DFT results

Cu2Ni2AsP (P4mm); PBEsol; frequency of the lowest Γ-point optical mode (negative values denote imaginary frequencies) 75.66 cm-1
Sr2Lu2Cu2Se3S3 (Cm); HSE06; computed band gap 2.05 eV
YCoSi (P4/nmm); HSE06 (remark: doubtful: it relaxed to a cell whose proportions differ from the given one's by over 8%); average DOS within approximately ±0.2 eV of the Fermi level 0.287 states/eV per atom; spin polarization near EF 0.87 %; maximum local spin moment 1.793 Bohr magnetons
SnSi4C5 (P3m1); HSE06; computed band gap 1.40 eV
NiZnAl (Imma); r2SCAN; volume per atom 14.7 Å3/atom
TiIrRuGe (I-4m2), constrained to the TiIrCoGe lattice; PET-OMat-S (machine-learned potential); frequency of the lowest Γ-point optical mode (negative values denote imaginary frequencies) 103.5 cm-1
AgSnGaF6 (P3), biaxial ε∥ = -3%, (0001) plane; PBEsol (remark: without LO-TO splitting); highest Γ-point phonon frequency 515 cm-1
Bi2O2S (Pnnm), pressure: 16 GPa; AM05; computed band gap 0.79 eV
Sc2Zn (I4/mmm); LDA (remark: without LO-TO splitting); highest Γ-point phonon frequency 188 cm-1
LiNbO3-type ZnTiO3, uniaxially strained by -3% along [0001]; PET-OMAD-S+D3(BJ) (machine-learned potential); volume per atom 9.9 Å3/atom
ScAlN2 (P4/mmm), +1.2% biaxial strain in the (001) plane; PBEsol; computed minimum direct band gap 0.604 eV
ZrHf2W (P4/mmm), on the lattice of ZrTi2W; HSE06; average DOS within approximately ±0.2 eV of the Fermi level 1.055 states/eV per atom; ⟨vF⟩ 5.042 10⁵ m/s